Calculated properties

revPBE+D3(BJ) predicts that the (11-20) surface of CuPt-ordered GaAlAs2 [R3m] (10.0 Å film) (remark: doubtful: it includes the strain energy of another functional's geometry) has a surface energy γ of 1.1 J/m^2. PBE predicts that the (10-10) surface of wurtzite BeO [P63mc] (7.0 Å film) (remark: doubtful: it includes the strain energy of another functional's geometry) has a surface energy γ of 1.3 J/m^2. PET-OMat-S (machine-learned potential) predicts that a (100)-oriented surface of B27 titanium monosilicide (6.5 Å film) has a surface energy γ of 2.3 J/m^2. PBEsol predicts that a (112̄0)-oriented surface of Al₂PSb [R3m] (10.3 Å film) has a surface energy γ of 0.6 J/m^2. PBEsol gives a (010)-oriented surface of TiVSi₄ [Amm2] (8.6 Å film) a surface energy γ of 2.0 J/m^2. PET-OMAD-S (machine-learned potential) predicts that the (010) surface of GeC5Si2 [Cm] (4.5 Å film) has a surface energy γ of 2.3 J/m^2. MEAM (force field) gives a (110)-oriented surface of CoNiAl₂ [P4/mmm] (6.1 Å film) a surface energy γ of 1.5 J/m^2. PBEsol predicts that a (010)-oriented surface of W₅Mo [Cmmm] (9.0 Å film) (remark: doubtful: it includes the strain energy of another functional's geometry) has a surface energy γ of 3.6 J/m^2.